At the rev-vdW-DF2 level, NbSe₅ (C2/m, #12) shows a total magnetic moment per atom of 0.0 Bohr magnetons per atom.
According to DFT-r2SCAN, Sc₆Mg₃O (R3̄m, #166) (remark: the magnetic order is undecided) has a total magnetic moment per atom of 0.4 Bohr magnetons per atom.
At the rev-vdW-DF2 level, Ba₂PtGa (R3m, #160) shows a total magnetic moment per atom of 0.0 Bohr magnetons per atom.
According to DFT-r2SCAN, ScTiN₂ (P4/mmm, #123) has a total magnetic moment per atom of 0.0 Bohr magnetons per atom.
According to r2SCAN+rVV10, MgPd₂ (Cmcm, #63) has a total magnetic moment per atom of 0.0 Bohr magnetons per atom.
At the r2SCAN+rVV10 level, HgZn4Se5 (R3m) shows a total magnetic moment per atom of 0.0 Bohr magnetons per atom.
At the DFT-r2SCAN level, Ti₃Ni₄Al₂ (P3̄m1, #164) shows a total magnetic moment per atom of 0.0 Bohr magnetons per atom.
At the DFT-HSE06 level, LiSbO₃ (Pnna, #52) shows a total magnetic moment per atom of 0.0 Bohr magnetons per atom.
According to DFT-r2SCAN, NiIr₂ (Pnma, #62) (remark: the magnetic order is undecided) has a total magnetic moment per atom of 0.4 Bohr magnetons per atom.
At the DFT-HSE06 level, tetragonal AgInSe₂ shows a total magnetic moment per atom of 0.0 Bohr magnetons per atom.
At the r2SCAN+rVV10 level, B2 CoAl shows a total magnetic moment per atom of 0.0 Bohr magnetons per atom.
At the DFT-r2SCAN level, Ac₂HgO₂ (I4/mmm, #139) shows a total magnetic moment per atom of 0.0 Bohr magnetons per atom.
At the DFT-r2SCAN level, FePd₁₅Cu₄ (P4/mmm, #123) shows a total magnetic moment per atom of 0.0 Bohr magnetons per atom.
According to DFT-r2SCAN, Sc₂GeAs (Cmcm, #63) has a total magnetic moment per atom of 0.0 Bohr magnetons per atom.
According to DFT-r2SCAN, Mo₂Fe₂₁C₆ (Fm3̄m, #225) has a total magnetic moment per atom of 1.5 Bohr magnetons per atom.
At the DFT-r2SCAN level, Zr2TiRh3 (Immm) shows a total magnetic moment per atom of 0.0 Bohr magnetons per atom.